Simulation summary

We ran kinetic Monte Carlo on the mean of r2SCAN and BEEF-vdW on the ruthenium (0001) surface with adsorbed O from an O₂ exposure of 3 × 10⁻⁶ Torr·s at 400 K and found that its oxygen coverage is 0.26 ML. When Ga for Si in plane 3 (site 1, with 1 Ge and 3 Si as neighbours) at a contact of amorphous Ti0.50(Si,Ge)0.50 on Si0.5Ge0.5, sample 13 is calculated with a tunnelling model on HSE06 (our DFT code, unrelaxed), the log10 of the contact resistivity in Ω cm² is -9.17. We ran PET-MAD (a learned potential, unrelaxed) on sample 1 of the a-Ti₀.₆₂(Si,Ge)0.38/Si₀.₅Ge₀.₅ contact stack with As-for-Si substitution at film site 5 (next to 8 Ti and 1 Ge) and found that its segregation energy from the bulk is -0.878 eV. When chemisorbed O on 1 ML Rh/Au(111) is calculated with the mean of r2SCAN and BEEF-vdW, the O adsorption energy at 1/4 ML is -2.95 eV, the O adsorption energy from 1/4 to 1/2 ML is -2.30 eV, the O adsorption energy from 1/2 to 1 ML is -1.99 eV, the change in work function at 1/4 ML is 0.07 eV, the upright O vibration at 1/4 ML is 299 cm⁻¹ and the energy of swapping the top two layers under oxygen is 0.81 eV/atom. When the Ru (213̄0) grain boundary with C at interstitial site 1 is calculated with r2SCAN (VASP, on a learned potential's structure, mesh ang: 32), the segregation energy per defect is -1.58 eV and the boundary energy is 1.10 J/m². We ran r2SCAN (VASP, relaxed, spin orbit: False) on sample 3 of the Si₀.₅Ge₀.₅/amorphous Ti₀.₃₃(Si,Ge)0.67 junction with Sn in place of Si at site 2 of plane 4 (coordination shell: 4 Si) and found that its segregation energy from the bulk is 0.104 eV, its shift of the electron barrier is -0.0228 eV and its volume added by the dopant is 7.59 Å³. We ran PET-MAD (a learned potential) on the Ru (112̄3) grain boundary with O at interstitial site 1 and found that its segregation energy per defect is -1.74 eV, its boundary energy is 0.613 J/m² and its excess volume is 0.420 Å. We ran r2SCAN on silicon contacted by amorphous Ti₀.₆₂Si₀.₃₈ (sample 2) with In in place of Si at site 4 of plane 3 (4 neighboring Si atoms) and found that its volume added by the dopant is 5.87 Å³, its energy left once the dopant is taken out is 0.00062 eV and its volume change left once the dopant is taken out, in size is 0.19 Å³.